Formula	Case	Theory	Remark	Result
SiO2 in a low-density amorphous state	one N2 molecule, bottleneck of one cell, ring = 9 Si + 9 O, d(bottleneck center–nearest atom) = 2.59 Å in the unperturbed host, guest–host d_min = 2.79 Å for N···O	rev-vdW-DF2 on r2SCAN+rVV10 geometries	not checked against measurements; the glass is a bond-switching model; one of the path's saddles is unconfirmed, so the barrier may be too low	activation energy of permeability (peak of the lowest-barrier path across the glass, gas-phase reference) 0.02 eV; percolation barrier for diffusion through the glass, measured from the deepest site 0.25 eV
scission of surface-bound RhH(PF3)2 into surface-bound RhH(PF3) and PF3 on Rh(111)	-	harmonic transition-state theory on optB88-vdW//rev-vdW-DF2	the same calculation in rev-vdW-DF2 missed its lab check on barriers; a bond is so stretched that an adsorbate may be little more than its pieces; a ligand is bound by another atom than usual	log10 of the forward rate coefficient in s⁻¹ at 200 °C 12.0; log10 of the forward rate coefficient in s⁻¹ at 300 °C 12.2; log10 of the forward rate coefficient in s⁻¹ at 400 °C 12.3
amorphous 2:2:1 indium-gallium-zinc oxide	Zn atom (bonded to 5 O at 1.98 to 2.27 Å), non-defective cell, melt-quench realization 4	HSE06 on r2SCAN geometries	such values missed their lab check; a learned potential made the glass	⁶⁷Zn NMR quadrupolar coupling parameter C_Q -17.4 MHz
hexagonal RhB	(10-11) single crystal, in-plane transport perpendicular to [-12-10], fully diffuse surface scattering (p = 0)	r2SCAN + a Boltzmann size-effect model	not checked against measurements; its bulk resistivity comes from a calculation that missed its lab check	film resistivity ρ at t = 5 nm, T = 295 K 22.9 μΩ·cm; film resistivity ρ at t = 10 nm, T = 295 K 15.3 μΩ·cm; film resistivity ρ at t = 20 nm, T = 295 K 11.0 μΩ·cm
the gas-phase dissociative electron attachment e⁻ + SiEt(NMe2)2 → SiEt(NMe2) + NMe2⁻	-	r2SCAN-D4//ωB97X-D3(BJ)	not checked against measurements	thermodynamic energy threshold E_thr at 0 K 1.88 eV
Ti(CH3CH(CH3)O)4 on the Al termination of Al3Ti(110)	-	optB88-vdW//rev-vdW-DF2	the same calculation in rev-vdW-DF2 missed its lab check	E_ads (negative if bound) -3.47 eV; formation energy taking Ti(s), CH4(g), H2O(g) and H2(g) as the reference states 0.33 eV
aqueous oxidation of the Si-Sb bond of SiH2(OH)-SbH2 (a cluster model of antimony-doped silicon) by HO2⁻	stepwise oxidative pathway, 1 M etchant, 3 added explicit waters	ωB97M-V/SMD//B3LYP-D4	this method missed its lab check	gas-phase electronic term ΔE‡_gas of the Gibbs energy of activation at 25 °C 16.7 kJ/mol; continuum solvation correction ΔΔG_solv to the free-energy barrier at 25 °C 10.2 kJ/mol; ZPE correction to the activation free energy at 25 °C 0.8 kJ/mol; thermal contribution to the activation enthalpy (excluding zero-point energy) at 25 °C -2.8 kJ/mol; −TΔS‡ at 25 °C 7.5 kJ/mol
Pca2_1 Hf0.5Zr0.5O2 (011) slab in vacuum (8 cation layers)	c as the polar axis, Hf layers alternating with Zr layers, each surface carrying 3 adsorbed HF per 37 Å²	r2SCAN+rVV10	not checked against measurements	mean metal–ligand bond distance ⟨d⟩ in metal layer 1 numbered from the positive polar face 2.091 Å; mean metal–ligand bond distance ⟨d⟩ in metal layer 2 numbered from the positive polar face 2.130 Å; mean metal–ligand bond distance ⟨d⟩ in metal layer 3 numbered from the positive polar face 2.129 Å; mean metal–ligand bond distance ⟨d⟩ in metal layer 4 numbered from the positive polar face 2.128 Å; mean metal–ligand bond distance ⟨d⟩ in metal layer 5 numbered from the positive polar face 2.121 Å; mean metal–ligand bond distance ⟨d⟩ in metal layer 6 numbered from the positive polar face 2.130 Å